Simulation summary

When CsCaMnCl6(100) in C2 (thickness t = 10.4 Å) is calculated with PBEsol, the E_vac − E_VBM is 6.29 eV.
When CsHgBrI2(001) in P2_1/m (thickness t = 8.2 Å) is calculated with PBEsol, the E_vac − E_VBM is 5.82 eV.
When a (010)-cut slab of BeZnTe2 (~8 Å thick ({11-20} of the parent hexagonal lattice)) is calculated with rev-vdW-DF2, the E_vac − E_VBM is 5.58 eV.
When Cd2ZnSe3(110) in Cmc2_1 (thickness t = 12.3 Å) is calculated with HSE06, the E_vac − E_VBM is 6.34 eV.